{"formula": "In12SnSi11Se36", "sg": "P3m1, No. 156", "xc": "HSE06+D3", "mean atomic volume [Å³ per atom]": 24}
{"formula": "KSn2Ge3", "sg": "Amm2", "xc": "r²SCAN", "mean atomic volume [Å³ per atom]": 28}
{"formula": "Lu2Co(SO4)2(TeO3)2", "sg": "P-1, No. 2", "xc": "r²SCAN+U", "mean atomic volume [Å³ per atom]": 14}
{"formula": "Si3As4Te12", "sg": "I-43d, No. 220", "xc": "r²SCAN+rVV10", "mean atomic volume [Å³ per atom]": 42}
{"formula": "CaMgBiI", "sg": "P3m1", "xc": "r²SCAN+rVV10", "mean atomic volume [Å³ per atom]": 35}
{"formula": "La3MgO", "sg": "Pm-3m, No. 221", "xc": "r²SCAN+rVV10", "mean atomic volume [Å³ per atom]": 27}
{"formula": "Fe7Co", "sg": "Im-3m, No. 229", "xc": "r²SCAN", "mean atomic volume [Å³ per atom]": 12}
{"formula": "AuVO4", "sg": "C2/c", "xc": "r²SCAN+U", "mean atomic volume [Å³ per atom]": 15}